Relaxed structures from a DFT study of interstitial Pd in GaAl7N8 (Cm)

They can include metastable forms and reference structures, such as a clean host or a free molecule. Learned potentials proposed many of the starting structures, and made any amorphous part.

A periodic cell (Al28Ga4N32Pd, charge +1, atomic moments summing to 0.9 μB), relaxed in r2SCAN with forces of up to 0.37 eV/Å left:
65
Lattice="-5.0094 -6.2314 -5.3961 5.0094 -6.2314 5.3961 -5.0098 -6.2314 5.3975" pbc="T T T"
Al -4.965 -7.791 -2.647
N -4.375 -9.363 -1.794
Al -2.494 -9.363 -1.761
N -4.409 -6.231 -1.789
Al -2.511 -6.218 -1.79
Al -5.046 -12.429 -0.016
N -6.972 -9.362 -0.005
Ga -5.023 -9.362 0.02
N -1.898 -9.363 0.024
Al 0.002 -9.363 0.012
Al -5.045 -6.295 -0.016
N -1.974 -6.228 0.004
Ga -0.016 -6.221 0
Ga -0.016 -0.043 0
N -4.401 -10.951 0.91
Al -7.526 -10.91 0.896
Al -2.514 -10.925 0.882
N 0.611 -10.907 0.896
N -4.4 -7.774 0.91
Al -2.513 -7.802 0.882
N 0.611 -7.82 0.896
Al -2.713 -4.775 0.911
N 0.753 -4.703 0.951
Pd -0.822 -3.13 1.025
N 0.754 -1.559 0.952
N -1.877 -10.982 2.649
N -1.877 -7.746 2.649
N -1.928 -14.036 2.687
Al -0.007 -10.96 2.653
N -6.911 -10.905 2.696
Al -5.001 -10.909 2.688
Al -5.001 -7.817 2.687
Al -0.007 -7.765 2.653
N -1.928 -4.69 2.688
Al 0.044 -4.703 2.748
N -6.911 -14.026 2.772
Al -5.037 -14.021 2.77
Al -2.312 -9.364 3.415
N -4.25 -9.363 3.45
N 0.481 -9.362 3.457
Al 2.412 -9.363 3.536
N -4.425 -15.594 3.605
Al -2.532 -15.595 3.605
N -4.397 -12.453 3.571
Al -2.511 -12.474 3.593
N -4.397 -6.273 3.571
Al -2.511 -6.253 3.592
N 0.6 -6.262 3.607
Al 2.498 -6.276 3.606
Al -3.999 -9.362 5.237
N -1.913 -12.52 5.375
N -2.072 -9.363 5.354
Ga 0.176 -9.364 5.367
N 2.384 -9.363 5.367
N 3.035 -6.266 5.4
N -1.913 -6.205 5.375
Al -2.516 -14.047 6.292
Al 2.295 -7.72 6.306
Al -2.32 -10.994 6.36
N 0.415 -11.016 6.36
Al -2.32 -7.731 6.359
N 0.413 -7.71 6.359
N -1.903 -14.051 8.092
N -1.901 -10.931 8.168
Al -0.027 -10.936 8.167

A periodic cell (Al28Ga4N32Pd), relaxed in r2SCAN with forces of up to 0.26 eV/Å left:
65
Lattice="-5.0094 -6.2314 -5.3961 5.0094 -6.2314 5.3961 -5.0098 -6.2314 5.3975" pbc="T T T"
Al -5.02 -7.736 -2.762
N -4.572 -9.346 -1.956
Al -2.685 -9.381 -1.924
Al -7.335 -9.329 -1.916
N -4.424 -6.224 -1.806
Al -2.531 -6.236 -1.805
Pd -0.884 -8.764 -0.61
N -1.965 -12.416 -0.01
N -7.049 -9.356 0.011
N -2.715 -9.36 0.024
Ga -4.84 -9.339 -0.012
N -1.998 -6.225 0.002
N -1.909 -3.099 -0.001
Al -2.639 -10.934 0.919
Al -2.668 -7.741 0.935
Al -2.522 -4.652 0.879
N 0.597 -4.657 0.867
N 0.589 -1.58 0.865
Al -7.274 -11.043 0.975
N -4.577 -11.011 0.956
N 0.832 -11 1.001
N 0.821 -7.759 0.985
N -4.584 -7.666 0.962
N -6.972 -13.992 2.616
N -1.88 -13.961 2.644
N -1.893 -10.886 2.65
N -1.891 -4.703 2.646
Al -0.025 -4.72 2.628
Al -4.993 -13.996 2.657
Al 0.019 -10.898 2.673
N -1.906 -7.777 2.661
Al 0.014 -7.793 2.664
N -6.876 -10.904 2.782
Al -5.01 -10.901 2.758
Al -5.023 -7.753 2.761
N -4.218 -15.563 3.503
N -4.365 -12.456 3.544
Al -2.501 -9.335 3.548
N 0.615 -9.344 3.541
Al -2.482 -12.44 3.563
N -4.399 -9.328 3.582
Al 2.507 -9.337 3.606
N -4.388 -6.186 3.563
Al -2.497 -6.221 3.566
N 0.594 -6.228 3.574
Al 2.488 -6.202 3.585
N -1.886 -12.403 5.341
N -1.877 -6.292 5.331
Ga -5.012 -18.64 5.39
Ga -5.012 -12.522 5.376
Al -0.013 -12.394 5.371
Al -5.017 -9.349 5.377
N -1.969 -9.346 5.35
Ga -0.021 -9.337 5.373
Al -0.007 -6.279 5.35
Al -3.973 -15.662 5.499
Al -2.527 -10.897 6.248
Al -2.539 -7.795 6.232
N 0.602 -10.9 6.306
N 0.623 -7.763 6.281
Al 2.51 -7.768 6.267
Al -2.296 -13.904 6.357
N -1.931 -10.906 8.04
Al 0 -10.863 8.098
N -1.878 -14.001 8.172

A periodic cell (Al28Ga4N32Pd), relaxed in r2SCAN with forces of up to 0.40 eV/Å left:
65
Lattice="-5.0094 -6.2314 -5.3961 5.0094 -6.2314 5.3961 -5.0098 -6.2314 5.3975" pbc="T T T"
Al -5.009 -7.823 -2.686
N -4.195 -9.264 -1.804
N -4.422 -6.231 -1.834
Al -2.527 -6.208 -1.82
Al -2.501 -3.115 -1.817
Al -2.296 -9.245 -1.727
Al -5.022 -6.272 -0.055
N -6.967 -12.469 0.029
Al -5.002 -12.438 -0.002
N -7.028 -9.31 0.028
Ga -5.015 -9.341 0.002
N -1.97 -6.198 -0.01
N -1.912 -3.12 -0.006
N -1.947 -12.456 0.077
Ga -0.02 -12.467 0.078
N -1.893 -9.327 0.088
Al -0.015 -9.309 0.073
Al -2.651 -4.654 0.822
Al -7.53 -10.893 0.917
N -4.4 -10.921 0.946
Al -2.516 -10.888 0.94
N 0.604 -10.858 0.934
Al -2.508 -7.753 0.923
N 0.591 -7.764 0.939
N -4.396 -7.744 0.922
N 0.594 -1.614 0.938
Al 1.029 -4.658 2.574
N -2.754 -4.647 2.632
N -6.899 -13.956 2.683
N -1.916 -14.022 2.712
Al -5.035 -13.949 2.686
N -6.913 -10.896 2.703
Al -5.018 -10.892 2.709
N -1.901 -10.884 2.726
Al -0.007 -10.888 2.709
Al -5.038 -7.827 2.683
N -1.92 -7.76 2.712
Al -0.003 -7.732 2.709
N 0.622 -9.317 3.524
Pd -0.911 -4.642 3.524
Al -2.689 -15.485 3.616
Al -2.504 -12.455 3.578
N -4.39 -12.436 3.551
N -4.424 -9.342 3.587
Al -2.528 -9.323 3.578
N -4.569 -6.304 3.62
Al -2.667 -6.282 3.615
N 0.771 -6.28 3.627
N -4.601 -15.479 3.653
Al 2.68 -6.307 3.663
N -1.886 -12.518 5.35
Ga -0.015 -9.268 5.335
Ga -5.013 -12.422 5.392
Al -4.995 -9.359 5.394
N -1.936 -9.267 5.35
Al -2.276 -10.896 6.142
N -4.201 -10.862 6.168
N 0.423 -10.919 6.188
Al -2.534 -13.992 6.316
Al -2.531 -7.78 6.316
Al 2.503 -7.803 6.322
N 0.616 -7.74 6.32
N -1.893 -14.05 8.08
N -2.019 -10.896 8.078
Al 0.255 -10.892 8.084

A periodic cell (Al28Ga4N32Pd, charge -2), relaxed in r2SCAN with forces of up to 0.29 eV/Å left:
65
Lattice="-5.0094 -6.2314 -5.3961 5.0094 -6.2314 5.3961 -5.0098 -6.2314 5.3975" pbc="T T T"
Al -5.034 -7.782 -2.655
N -4.398 -9.343 -1.831
Al -2.513 -9.333 -1.796
N -4.462 -6.203 -1.799
Al -2.547 -6.152 -1.804
Ga -0.035 -12.444 0.018
N -7.006 -9.336 0.015
Ga -5.062 -9.345 -0.019
N -1.909 -9.348 0.005
Al -0.006 -9.343 0.04
N -1.927 -6.241 -0.037
Ga -0.011 -6.242 0.022
N -1.689 -3.124 0.102
N -4.417 -10.927 0.827
Al -2.555 -10.931 0.825
N -4.41 -7.769 0.822
Al -2.548 -7.766 0.827
Al -7.529 -10.915 0.912
N 0.593 -10.86 0.96
N 0.605 -7.829 0.965
Al -2.401 -4.709 0.953
N 0.571 -4.737 1.005
N 0.543 -1.488 1.002
N -6.801 -10.972 2.615
Al -4.898 -10.996 2.619
N -2.077 -11.007 2.604
Al -4.879 -7.664 2.612
N -2.071 -7.675 2.607
N -6.978 -13.979 2.742
Al -5.063 -14.018 2.73
Al -0.153 -10.939 2.682
Al -0.134 -7.754 2.693
Al 0 -4.682 2.748
N -1.902 -14.042 2.753
N -1.876 -4.65 2.772
Al -6.608 -9.299 3.5
N -4.705 -9.331 3.455
Al -2.204 -9.339 3.538
N -4.44 -15.567 3.647
Al -2.544 -15.576 3.61
N -4.399 -12.49 3.615
Al -2.535 -12.496 3.604
N -0.308 -9.338 3.558
N 0.56 -6.271 3.607
Al 2.465 -6.276 3.584
N -4.402 -6.176 3.622
Al -2.538 -6.187 3.612
Pd 1.446 -9.625 4.47
N -2.728 -9.323 5.279
N -1.91 -12.422 5.394
Al 0.003 -12.429 5.4
Al -4.669 -9.346 5.413
N -1.919 -6.251 5.4
Al -0.008 -6.261 5.401
N 3.053 -6.242 5.358
Ga -0.318 -9.308 6.015
Al -2.511 -13.986 6.307
Al -2.537 -10.866 6.318
Al -2.578 -7.783 6.323
Al 2.566 -7.793 6.316
N 0.766 -11.156 6.48
N 0.723 -7.572 6.454
N -1.78 -13.902 8.007
N -1.973 -10.921 8.149
Al -0.058 -10.877 8.112

A periodic cell (Al28Ga4N32Pd, charge +2, atomic moments summing to 1.7 μB), relaxed in r2SCAN with forces of up to 0.10 eV/Å left:
65
Lattice="-5.0094 -6.2314 -5.3961 5.0094 -6.2314 5.3961 -5.0098 -6.2314 5.3975" pbc="T T T"
Al -5.03 -7.756 -2.74
Al -2.684 -9.418 -1.879
Al -7.381 -9.343 -1.923
N -4.553 -9.348 -1.886
N -4.433 -6.235 -1.806
Al -2.554 -6.221 -1.815
Al -2.503 -3.123 -1.802
Pd -0.815 -8.168 -0.687
N -7.108 -9.371 -0.004
Ga -4.986 -9.356 -0.005
N -2.408 -9.352 -0.013
N -1.97 -6.271 0.006
N -1.896 -3.133 -0.009
N -4.485 -10.968 0.919
Al -2.563 -10.94 0.91
N 0.706 -7.78 0.937
N -4.571 -7.728 0.941
Al -2.522 -4.669 0.89
N 0.645 -4.572 0.934
N 0.614 -1.578 0.901
Al -7.374 -11.048 0.97
N 0.733 -10.974 0.964
Al -2.704 -7.779 0.988
Al -4.923 -13.995 2.548
N -1.903 -13.988 2.649
N -6.919 -14.046 2.69
N -6.883 -10.925 2.746
Al -5.007 -10.894 2.716
N -1.9 -10.897 2.668
Al -0.002 -10.905 2.679
Al -5.044 -7.78 2.75
N -1.92 -7.801 2.681
Al -0.016 -7.804 2.686
N -1.91 -4.712 2.663
Al -0.036 -4.702 2.67
N -4.321 -15.589 3.528
N -4.368 -12.464 3.535
N 0.619 -9.357 3.522
Al -2.47 -12.448 3.565
Al -2.512 -9.355 3.574
N -4.413 -9.344 3.59
N -4.389 -6.223 3.557
Al -2.501 -6.248 3.588
N 0.586 -6.231 3.553
Al 2.484 -6.222 3.588
Ga -0.003 -9.359 5.346
Al 0.013 -6.256 5.338
Al -4.059 -15.686 5.44
N -1.911 -12.424 5.365
Al -0.023 -12.425 5.373
Ga -4.91 -12.31 5.413
N -1.944 -9.35 5.367
Al -5.007 -9.318 5.383
N -1.871 -6.289 5.372
N 3.058 -6.213 5.378
N 0.651 -7.768 6.222
Al 2.532 -7.789 6.245
Al -2.365 -13.932 6.341
Al -2.475 -10.88 6.285
N 0.606 -10.928 6.302
Al -2.514 -7.817 6.256
N -1.911 -14.015 8.136
N -1.912 -10.905 8.084
Al -0.01 -10.921 8.085
Ga -0.005 -12.452 10.778

A periodic cell (Al28Ga4N32Pd), relaxed in r2SCAN with forces of up to 0.28 eV/Å left:
65
Lattice="-5.0094 -6.2314 -5.3961 5.0094 -6.2314 5.3961 -5.0098 -6.2314 5.3975" pbc="T T T"
Al -5.039 -7.768 -2.71
N -4.449 -9.355 -1.896
Al -2.499 -9.32 -1.822
N -4.479 -6.193 -1.818
Al -2.534 -6.225 -1.783
Al -2.525 -3.142 -1.749
Ga -5.223 -9.457 -0.054
N -7.177 -9.394 -0.053
N -6.939 -12.44 0.01
Al -5.042 -12.446 0.013
N -1.984 -12.417 0.025
Ga -0.042 -12.446 0.003
N -1.74 -9.374 -0.049
N -1.808 -6.15 -0.024
N -1.923 -3.101 0.03
Al -0.026 -3.073 0.006
Pd -3.459 -7.923 0.119
Al -7.566 -10.933 0.93
N -4.438 -10.924 0.91
N 0.593 -10.893 0.935
Al -2.526 -10.824 0.888
N 0.471 -7.786 0.937
Al -2.522 -4.681 0.894
N 0.594 -4.573 0.927
N 0.587 -1.557 0.912
N -5.306 -7.7 0.978
Al -1.495 -7.737 1.023
N -6.932 -13.991 2.675
Al -5.044 -14 2.659
N -1.924 -13.996 2.685
N -6.929 -10.889 2.706
Al -5.038 -10.861 2.678
Al -0.042 -10.875 2.686
N -1.934 -10.834 2.673
N -1.936 -4.675 2.684
Al -0.047 -4.664 2.674
Al -5.166 -7.76 2.775
N -1.725 -7.759 2.839
Al 0.206 -7.769 2.853
N -4.429 -15.564 3.507
Al -2.553 -15.567 3.518
N -4.4 -12.437 3.466
Al -2.529 -12.411 3.515
N 0.621 -9.394 3.602
N -4.447 -9.304 3.592
Al -2.522 -9.291 3.586
N -4.409 -6.229 3.56
Al -2.5 -6.226 3.6
Al 2.459 -6.154 3.639
N 0.588 -6.142 3.637
Al -4.83 -15.63 5.325
Ga -4.845 -12.339 5.303
N -2.099 -12.335 5.322
Al -0.184 -12.371 5.364
N -1.987 -9.303 5.398
Ga -0.044 -9.338 5.408
Al -2.264 -13.975 6.31
N 0.584 -10.936 6.294
Al -2.553 -10.829 6.306
Al -2.536 -7.753 6.293
Al 2.48 -7.765 6.288
N 0.59 -7.745 6.289
N -1.913 -10.889 8.083
Al -0.018 -10.915 8.068
N -2.102 -13.992 8.226

A periodic cell (Al28Ga4N32Pd, charge +1, atomic moments summing to 0.8 μB), relaxed in r2SCAN with forces of up to 0.22 eV/Å left:
65
Lattice="-5.0094 -6.2314 -5.3961 5.0094 -6.2314 5.3961 -5.0098 -6.2314 5.3975" pbc="T T T"
Al -5.03 -7.727 -2.757
Al -2.755 -9.404 -1.916
Al -7.299 -9.323 -1.929
N -4.614 -9.35 -1.934
N -4.422 -6.226 -1.803
Al -2.531 -6.237 -1.786
Al -2.502 -3.111 -1.792
Pd -0.851 -8.714 -0.667
N -1.959 -12.41 -0.011
N -7.044 -9.364 0.01
Ga -4.881 -9.33 0.005
N -2.65 -9.328 0.012
N -1.992 -6.225 0.012
N -1.902 -3.099 -0.002
N -4.548 -10.992 0.941
Al -2.621 -10.923 0.923
N 0.736 -7.805 0.934
Al -2.526 -4.648 0.88
N 0.607 -4.65 0.883
N 0.612 -1.583 0.887
Al -7.292 -11.056 0.986
N 0.806 -10.988 0.979
N -4.585 -7.671 0.963
Al -2.684 -7.722 0.951
Al -4.936 -13.978 2.626
N -1.885 -13.947 2.64
Al -0.046 -4.729 2.629
N -6.932 -14.042 2.689
Al -5.006 -10.893 2.748
N -1.889 -10.878 2.654
Al 0.019 -10.898 2.672
N -1.914 -7.783 2.665
Al -0.003 -7.803 2.666
N -1.907 -4.711 2.652
N -6.876 -10.918 2.778
Al -5.037 -7.754 2.76
N -4.203 -15.556 3.5
N -4.363 -12.446 3.541
N 0.618 -9.347 3.531
Al -2.481 -12.428 3.565
N -4.408 -9.325 3.586
Al -2.508 -9.334 3.56
N -4.393 -6.19 3.564
Al -2.502 -6.233 3.578
N 0.591 -6.232 3.559
Al 2.486 -6.207 3.589
Al 0.004 -6.271 5.342
Ga -5.009 -18.663 5.39
Ga -5.014 -12.474 5.371
N -1.902 -12.41 5.353
Al -0.022 -12.397 5.374
Al -5.01 -9.344 5.384
N -1.959 -9.35 5.36
Ga -0.014 -9.339 5.361
N -1.871 -6.3 5.356
Al -3.935 -15.69 5.454
Al -2.33 -13.914 6.345
Al -2.516 -10.892 6.261
N 0.599 -10.901 6.302
Al -2.516 -7.814 6.256
N 0.634 -7.759 6.262
Al 2.519 -7.764 6.256
N -1.928 -10.89 8.069
Al 0.007 -10.874 8.085
N -1.903 -14.001 8.15

A periodic cell (Al28Ga4N32Pd, charge +4), relaxed in r2SCAN with forces of up to 0.17 eV/Å left:
65
Lattice="-5.0094 -6.2314 -5.3961 5.0094 -6.2314 5.3961 -5.0098 -6.2314 5.3975" pbc="T T T"
Al -5.007 -7.744 -2.685
N -4.425 -9.3 -1.832
Al -2.525 -9.294 -1.809
N -4.454 -6.217 -1.761
Al -2.554 -6.217 -1.795
N -1.819 -9.2 -0.069
N -1.876 -3.187 -0.057
N -1.975 -12.433 0.022
N -7.007 -9.308 0.002
Ga -5.009 -9.298 -0.008
N -1.955 -6.206 -0.021
Al -4.972 -6.204 0.063
Ga -0.031 -6.16 0.07
Al -1.601 -10.733 0.812
Al -7.587 -10.866 0.881
N 0.401 -10.808 0.897
Al -2.513 -7.757 0.9
N -4.398 -7.749 0.937
N 0.651 -7.727 0.92
Al -2.514 -4.669 0.899
N 0.627 -4.604 0.926
N 0.557 -1.591 0.93
N -4.705 -10.975 0.961
Pd -3.262 -12.232 1.693
N -6.952 -13.971 2.675
Al -5.094 -14.012 2.705
N -1.947 -13.917 2.67
N -7.077 -10.871 2.691
N -1.912 -10.887 2.706
Al -5.042 -7.753 2.701
N -1.919 -7.761 2.68
Al -0.032 -7.735 2.684
N -1.912 -4.618 2.679
Al -0.021 -4.623 2.697
Al 0.101 -10.882 2.791
Al -5.214 -10.791 2.763
N -4.403 -15.513 3.547
N -4.371 -12.387 3.497
N -4.426 -6.187 3.522
Al -2.534 -6.191 3.53
Al -2.528 -15.556 3.574
N -4.453 -9.31 3.589
Al -2.568 -9.275 3.579
N 0.576 -9.282 3.568
Al 2.463 -9.301 3.589
N 0.537 -6.185 3.588
Al 2.424 -6.17 3.579
Al -2.385 -12.438 3.845
Al -4.911 -15.38 5.308
Ga -4.89 -6.292 5.336
Al -0.208 -6.204 5.284
Al -4.99 -9.357 5.383
Ga -0.05 -9.354 5.369
N -1.975 -9.308 5.389
N -2.073 -6.207 5.364
N -1.852 -12.418 5.541
Al 2.616 -7.953 6.198
N 0.609 -10.868 6.325
Al -2.559 -7.771 6.298
N 0.634 -7.629 6.312
Al -2.481 -13.979 6.372
Al -2.503 -10.851 6.363
N -1.919 -10.854 8.143
Al -0.029 -10.852 8.098
N -1.926 -13.975 8.158

A periodic cell (Al28Ga4N32Pd, charge +3, atomic moments summing to 0.8 μB), relaxed in r2SCAN with forces of up to 0.17 eV/Å left:
65
Lattice="-5.0094 -6.2314 -5.3961 5.0094 -6.2314 5.3961 -5.0098 -6.2314 5.3975" pbc="T T T"
Al -5.052 -7.804 -2.673
N -4.421 -9.355 -1.85
Al -2.535 -9.355 -1.769
Al -2.606 -6.284 -1.763
N -4.474 -6.247 -1.757
Pd -0.805 -4.42 -0.721
Ga -0.036 -12.474 0.027
N -6.9 -12.418 0.037
N -6.973 -9.359 0.024
Al -0.022 -9.406 0.032
Ga -5.035 -9.344 -0.027
N -1.921 -9.346 0.027
N -1.989 -6.207 0.045
N -2.332 -3.156 0.027
N -4.376 -10.945 0.832
Al -7.535 -10.886 0.91
Al -2.496 -10.924 0.877
N -4.435 -7.777 0.943
Al -2.554 -7.823 0.94
N 0.561 -4.664 0.91
N 0.606 -10.901 0.967
N 0.622 -7.932 0.995
Al -2.725 -4.7 1.035
N 0.688 -1.49 1.008
Al -4.89 -10.948 2.545
Al -5.033 -14.056 2.745
N -1.938 -14.048 2.718
N -1.939 -10.955 2.687
Al -0.052 -10.952 2.711
Al -5.059 -7.78 2.724
N -1.95 -7.77 2.712
Al -0.074 -7.783 2.724
N -1.968 -4.682 2.734
Al -0.082 -4.667 2.726
N -6.911 -14.013 2.78
N -6.907 -10.879 2.821
Al -2.402 -9.373 3.514
N -4.452 -15.599 3.637
Al -2.552 -15.591 3.625
N -4.404 -12.472 3.578
Al -2.494 -12.498 3.607
N -4.369 -9.363 3.567
N 0.431 -9.361 3.575
Al 2.292 -9.266 3.587
N -4.428 -6.254 3.602
Al -2.54 -6.23 3.642
N 0.551 -6.239 3.569
Al 2.449 -6.248 3.621
N -1.963 -12.512 5.414
Al -0.064 -12.505 5.422
Ga -0.045 -9.358 5.441
N -2.155 -9.335 5.43
N 3.031 -6.265 5.41
Al -0.005 -6.235 5.362
Ga -4.937 -12.699 5.46
Al -4.123 -9.214 5.461
Al -2.5 -14.067 6.338
N 0.525 -7.758 6.344
Al 2.451 -7.782 6.344
Al -2.428 -10.997 6.358
N 0.419 -10.972 6.374
Al -2.415 -7.658 6.41
N -1.944 -14.033 8.132
N -1.966 -10.922 8.145
Al -0.072 -10.929 8.178

A periodic cell (Al28Ga4N32Pd, charge +1, atomic moments summing to 0.9 μB), relaxed in r2SCAN with forces of up to 0.15 eV/Å left:
65
Lattice="-5.0094 -6.2314 -5.3961 5.0094 -6.2314 5.3961 -5.0098 -6.2314 5.3975" pbc="T T T"
Al -5.019 -7.787 -2.707
Al -2.465 -9.351 -1.789
N -4.395 -9.338 -1.839
N -4.421 -6.28 -1.766
Al -2.544 -6.275 -1.758
N -7.21 -9.281 -0.053
Ga -5.298 -9.239 -0.148
N -1.696 -9.293 -0.027
N -1.955 -6.223 0.017
Ga -0.01 -6.208 0.005
N -1.906 -3.104 0.03
Al -0.008 -3.14 0.022
Al -1.39 -11.019 0.872
Al -7.312 -10.928 0.925
N -5.224 -10.949 0.938
N 0.531 -10.904 0.915
N -4.418 -7.788 0.891
Al -2.447 -7.768 0.912
Al -2.51 -4.66 0.9
N 0.612 -4.647 0.931
N 0.635 -1.652 0.946
Pd -3.397 -10.113 1.003
N 0.616 -7.75 0.96
N -6.91 -14.012 2.706
Al -5.018 -13.981 2.677
N -1.903 -14.002 2.687
N -1.763 -10.914 2.73
Al -5.026 -7.816 2.678
N -1.89 -7.796 2.701
Al -0.003 -7.764 2.719
N -1.889 -4.661 2.694
Al 0.009 -4.672 2.703
N -7.1 -10.906 2.82
Al -5.19 -10.916 2.791
Al 0.2 -10.893 2.825
N -4.429 -15.561 3.513
Al -2.561 -15.563 3.502
N -4.366 -6.241 3.457
Al -2.492 -6.235 3.538
N -4.396 -12.435 3.557
Al -2.487 -12.446 3.586
N -4.444 -9.363 3.611
Al -2.5 -9.362 3.582
N 0.629 -9.281 3.597
Al 2.497 -9.297 3.648
N 0.592 -6.213 3.628
Al 2.506 -6.221 3.609
Al -4.765 -15.481 5.346
Ga -4.789 -6.392 5.284
N -2.048 -6.316 5.349
N 3.22 -6.305 5.342
N -1.906 -12.45 5.398
Al -0.012 -12.454 5.404
N -1.952 -9.369 5.391
Ga -0.012 -9.332 5.413
Al -0.12 -6.276 5.37
Al -2.538 -13.95 6.328
Al -2.511 -10.907 6.303
N 0.609 -10.931 6.303
Al -2.508 -7.845 6.317
Al 2.517 -7.762 6.292
N 0.616 -7.72 6.303
N -1.904 -14.014 8.095
N -1.912 -10.907 8.1
Al -0.021 -10.902 8.068

A periodic cell (Al28Ga4N32Pd, charge +1, atomic moments summing to 0.9 μB), relaxed in r2SCAN with forces of up to 0.15 eV/Å left:
65
Lattice="-5.0094 -6.2314 -5.3961 5.0094 -6.2314 5.3961 -5.0098 -6.2314 5.3975" pbc="T T T"
Ga -5.024 -6.263 -5.296
Al -4.976 -7.826 -2.664
N -4.406 -6.235 -1.809
Al -2.513 -6.208 -1.822
Al -2.485 -3.137 -1.813
N -4.169 -9.24 -1.745
Al -2.236 -9.199 -1.687
Al -4.99 -12.448 -0.001
N -6.947 -9.371 -0.014
Ga -4.988 -9.357 -0.004
Al -5.018 -6.303 -0.035
N -1.98 -6.209 0.01
N -1.919 -3.138 0.005
N -1.942 -12.48 0.085
Al 0.018 -9.354 0.082
N -1.858 -9.336 0.114
Al -2.776 -4.624 0.8
Al -7.491 -10.922 0.905
N -4.391 -10.934 0.928
Al -2.501 -10.906 0.945
N 0.64 -10.892 0.943
N -4.388 -7.767 0.948
N 0.641 -7.825 0.94
Al -2.506 -7.783 0.956
N 0.62 -1.633 0.959
Pd -0.853 -5.218 2.075
N -1.88 -14.08 2.725
Al -4.995 -13.974 2.677
N -6.861 -13.947 2.684
N -6.895 -10.91 2.698
Al -5.001 -10.915 2.703
N -1.883 -10.916 2.728
Al 0.011 -10.903 2.716
Al -5.02 -7.86 2.708
N -1.911 -7.789 2.747
Al 0.02 -7.767 2.712
N -2.687 -4.679 2.733
Al 1.127 -4.575 2.793
N -4.35 -12.458 3.54
N 0.635 -9.337 3.548
Al -2.625 -15.546 3.642
Al -2.461 -12.49 3.583
N -4.413 -9.385 3.613
Al -2.519 -9.366 3.597
N -4.562 -6.334 3.644
N 0.734 -6.241 3.635
N -4.562 -15.508 3.656
Al -2.661 -6.3 3.671
Al 2.7 -6.347 3.672
Ga -0.037 -9.275 5.344
Ga -4.945 -12.509 5.351
N -1.878 -12.546 5.368
Al -4.979 -9.383 5.42
N -1.951 -9.309 5.378
N -1.901 -6.242 5.392
Al -2.246 -10.937 6.209
N 0.373 -10.934 6.239
Al -2.487 -14.052 6.304
N -4.169 -10.897 6.268
Al -2.503 -7.787 6.315
N 0.631 -7.757 6.312
Al 2.517 -7.82 6.334
N -1.882 -14.077 8.081
N -1.961 -10.899 8.148
Al 0.201 -10.925 8.137

A periodic cell (Al28Ga4N32Pd), relaxed in r2SCAN with forces of up to 0.26 eV/Å left:
65
Lattice="-5.0094 -6.2314 -5.3961 5.0094 -6.2314 5.3961 -5.0098 -6.2314 5.3975" pbc="T T T"
Al -5.026 -7.796 -2.677
N -4.4 -9.371 -1.851
Al -2.491 -9.361 -1.815
N -4.438 -6.233 -1.815
Al -2.538 -6.213 -1.803
Ga -5.039 -9.363 -0.021
N -1.923 -9.361 -0.018
N -6.982 -9.327 0.01
Al -0.022 -9.331 0.003
N -1.961 -6.223 -0.007
Ga -0.012 -6.22 0.013
N -1.902 -3.094 -0.004
Al -0.01 -3.12 0.008
Ga -9.844 -12.462 0.12
N -7.097 -12.447 0.117
Al -5.183 -12.428 0.079
N -1.793 -12.433 0.061
N -4.407 -7.758 0.842
Al -2.544 -7.8 0.834
Al -2.526 -4.644 0.835
N -4.431 -10.932 0.939
Al -2.518 -10.911 0.893
N 0.58 -7.813 0.924
N 0.601 -4.637 0.949
Al -7.553 -10.849 0.956
N 0.599 -10.816 0.956
N 0.611 -1.637 0.96
Al -4.833 -7.868 2.642
N -2.095 -7.866 2.641
Al -0.189 -7.829 2.634
N -2.094 -4.553 2.641
N -6.935 -14.001 2.736
Al -5.046 -13.984 2.742
N -1.907 -13.989 2.708
N -6.928 -10.884 2.73
Al -5.035 -10.904 2.722
N -1.928 -10.912 2.699
Al -0.041 -10.91 2.71
Al -0.149 -4.608 2.666
N 0.564 -9.356 3.534
N -4.519 -6.192 3.542
N -4.405 -15.493 3.639
Al -2.538 -15.498 3.617
N -4.405 -12.442 3.578
Al -2.516 -12.449 3.604
N -4.419 -9.386 3.627
Al -2.548 -9.392 3.602
Al 2.511 -9.307 3.595
Al -2.259 -6.205 3.593
N -0.284 -6.168 3.577
Pd 1.58 -6.913 3.963
Al -0.028 -12.452 5.373
N -1.931 -12.445 5.408
N -1.982 -9.333 5.388
Ga -0.04 -9.316 5.372
N 0.622 -10.916 6.219
Al -2.516 -13.991 6.335
Al -2.501 -10.891 6.325
Al 2.501 -7.765 6.298
Al -2.531 -7.816 6.351
N 0.557 -7.747 6.365
N -1.729 -14.048 8.049
N -1.702 -10.767 8.019
Al 0.224 -10.748 8.007
Al -1.47 -12.328 8.935
